| crystal | symmetry | system | functional | remark | result |
|---|---|---|---|---|---|
| self-trapped holes (a peroxide at charge +2) in amorphous In-Ga-Zn oxide (In:Ga:Zn = 1:4:1) | - | on atoms within a few Å of an O site at the top of the valence band, originally bonded to Ga at 1.80 Å, In at 2.07 Å, Zn at 2.09 Å | HISS | a learned potential made the glass; not checked against measurements, and a related check on crystals missed; one site in one model; includes a lasting rearrangement of the glass | transition level ε(0/2+) measured down from the CBM 2.45 eV; transition level ε(0/2+) measured from the VBM 1.49 eV |
| Ta3N5 (tantalum(V) nitride) | Cmcm | Ni at an interstitial site (Ni_i) | r²SCAN | a lower state may be missing | no. of unpaired electrons for defect charge +4 0.0; no. of unpaired electrons for defect charge +3 1; no. of unpaired electrons for defect charge +2 2; no. of unpaired electrons for defect charge +1 1; no. of unpaired electrons for defect charge 0 0.0; local magnetic moment on the Ni atom in charge state +3, within its PAW sphere 0.63 μB |
| monoclinic gallium oxide | - | Ag on the Ga site (Ag_Ga), Ga site type: 6 × O at mean 2.00 Å, spin polarization 1 μB at q = +1 and 2 μB at q = 0 | r²SCAN | this method missed its lab check | transition level ε(0/+) measured from the VBM 0.49 eV; transition level ε(0/+) measured down from the CBM 2.53 eV |
| amorphous oxide with a metal composition of In:Ga:Zn = 5:1:3 | - | Ga atom (bonded to 4 O; 2.75 Å from the defect) at an O vacancy holding two H (charge 0; as two H on metals; the missing O was bonded to 3 In and 1 Ga; nearest metals Ga at 1.9 Å, In at 2.3 Å, In at 2.3 Å, In at 2.4 Å and In at 3.5 Å) | HSE06 on r2SCAN geometries | such values missed their lab check; a learned potential made the glass | ⁷¹Ga quadrupolar coupling constant C_Q -9.5 MHz |
| bare W(100) | - | one impact of a neutral 8 eV He atom, incident along the normal, on a line that passes 1.41 Å from W at the top and 1.74 Å from W at the top, slab at 0 K, at the moment of the greatest force on the projectile | r2SCAN+rVV10 on r2SCAN geometries | not checked against measurements; one trajectory, not a mean | potential energy referenced to the undisturbed surface and a distant projectile 6.76 eV |
| La-doped wurtzite AlN with La on 33.3% of cation sites | - | (0001) film, biaxial strain ε = 0%, one quasi-random cation arrangement in an Al32La16N48 cell | LDA | the same calculation in r2SCAN+rVV10 missed its lab check | ordinary component of the high-frequency dielectric tensor, E ⊥ c 6.67; ε∞,∥ 6.60 |
| bare (110) face of molybdenum | - | reaction [C4H7O]* + MoCl5 → Cl* + [C4H7O]MoCl4* at a full inhibitor layer of butanal (bound by butanal → C4H7O* + ½ H2; 5.9 per nm²), less one molecule per cell,, 1.54 nm² surface unit cell, gas-phase pressure of 10 Pa | transition-state theory on optB88-vdW//r2SCAN+rVV10 | not checked against measurements; each molecule is taken to wait as the bound ion; from a constrained structure, not a true saddle; the adsorbed precursor is ionized, so this holds only at about one per cell; the product can fall back, so it assumes a further step that takes 1 s; the rate leaves out the wait in a deeper state, so may be far too fast; the top may be a constrained point on the way into the layer; with estimated vibrations | base-10 logarithm of the per-site net rate in s⁻¹ at 250 °C, assuming no competing reactions -0.7; base-10 logarithm of the per-site net rate in s⁻¹ at 400 °C, assuming no competing reactions -2.2; base-10 logarithm of the per-site net rate in s⁻¹ at 550 °C, assuming no competing reactions -4.4 |
| gas-phase dissociative ionization e⁻ + BeMe → Be⁺ + CH3 + 2 e⁻ | - | - | CCSD(T)//ωB97X-D3(BJ) | not checked against measurements | thermochemical onset at 0 K 11.36 eV |